First-principles data

Na3U4O12 in R-3; r²SCAN+U shifted to the HSE06 gap; lowest photon energy with direct absorption coefficient α_dir ≥ 1 μm⁻¹: 4.48 eV; computed absorption onset relative to the band gap: 1.57 eV; lowest photon energy with direct absorption coefficient α_dir ≥ 10 μm⁻¹: 4.70 eV; direct optical absorption coefficient α at λ = 589 nm: 0.00 per μm; maximum theoretical PV efficiency for a 0.5-micrometer-thick absorber (direct absorption only): 0.9 %
C12H12N2O8U in P-1; r²SCAN+rVV10 shifted to the HSE06 gap; lowest photon energy with direct absorption coefficient α_dir ≥ 1 μm⁻¹: 4.03 eV; computed absorption onset relative to the band gap: 0.02 eV; lowest photon energy with direct absorption coefficient α_dir ≥ 10 μm⁻¹: 4.79 eV; direct optical absorption coefficient α at λ = 589 nm: 0.00 per μm; maximum theoretical PV efficiency for a 0.5-micrometer-thick absorber (direct absorption only): 0.0 %
C6H18O8P2Zn in C2/c; r²SCAN+rVV10 shifted to the HSE06 gap; lowest photon energy with direct absorption coefficient α_dir ≥ 1 μm⁻¹: 7.25 eV; computed absorption onset relative to the band gap: 0.05 eV; lowest photon energy with direct absorption coefficient α_dir ≥ 10 μm⁻¹: 8.06 eV; direct optical absorption coefficient α at λ = 589 nm: 0.00 per μm; maximum theoretical PV efficiency for a 0.5-micrometer-thick absorber (direct absorption only): 0.0 %
La3(TeO6)(BO3) in P63; r²SCAN shifted to the HSE06 gap; lowest photon energy with direct absorption coefficient α_dir ≥ 1 μm⁻¹: 5.73 eV; computed absorption onset relative to the band gap: 0.23 eV; lowest photon energy with direct absorption coefficient α_dir ≥ 10 μm⁻¹: 6.07 eV; direct optical absorption coefficient α at λ = 589 nm: 0.00 per μm; maximum theoretical PV efficiency for a 0.5-micrometer-thick absorber (direct absorption only): 0.0 %